Computed values

r2SCAN+rVV10 gives the polar Pca2₁ phase of HfO$_{2}$ with 6.25 cat.% Yb and compensating vacancies on 1.56% of O sites (stress-free, one quasi-random Hf30Yb2O63 cell) an effective coordination of Yb atoms of 6.3, an average bond length of Yb of 2.226 Å, an effective coordination of Hf atoms of 6.7, an average bond length of Hf of 2.129 Å, an effective coordination of O atoms of 3.4 and an average bond length of O of 2.132 Å.
r2SCAN+rVV10 predicts that tetragonal P42/nmc Hf$_{0.5}$Zr$_{0.5}$O$_{2}$ with Yb substituting 18.8% of the cation sites and charge-compensating vacancies on 4.69% of the O sites (stress-free, one quasi-random Hf13Zr13Yb6O61 cell) (remark: nearer to cubic than to tetragonal) has an effective coordination of Yb atoms of 7.5, an average bond length of Yb of 2.289 Å, an effective coordination of Hf atoms of 6.7, an average bond length of Hf of 2.138 Å, an effective coordination of Zr atoms of 6.9 and an average bond length of Zr of 2.160 Å.